Computed values

Formula; Case; Functional; Remark; ¹⁷O C_Q [MHz]
amorphous InGaZnO4; O atom (bonded to 1 In, 1 Ga and 2 Zn at 1.90 to 2.23 Å), defect-free, quenched sample 3; LAK on r²SCAN geometries; "such values missed their lab check; a learned potential made the glass; the sign means little, as η is near 1"; 1.87